DFT results

## N₂H₄* dissociation to NH₂NH* and H* on the PhEt-covered Mo(321) surface (1.2 PhEt/nm²), 1.67 nm² cell, PhEt: ethylbenzene
rev-vdW-DF2 results
remark: this method missed its lab check on clean surfaces' barriers; the clean surface's cell may differ in width
transition-state destabilisation relative to the clean surface, both energies referenced to the gas (positive = less stable): 0.09 eV

## TaI* → Ta* + I* elementary step on the (110) facet of Al₃Ta (Al termination, 9.3 C/nm² precoverage), supercell area of 1.4 nm²
r2SCAN+rVV10//rev-vdW-DF2 results
remark: the same calculation in rev-vdW-DF2 missed its lab check on clean surfaces' barriers; the layer has a lower arrangement that the search missed; the surface itself rearranges; counts from the reactant's rearranged layer; the search may have missed a lower arrangement of the layer; may include a further rebuilding of the surface
transition-state destabilisation relative to the clean surface, both energies referenced to the gas (positive = less stable): -2.60 eV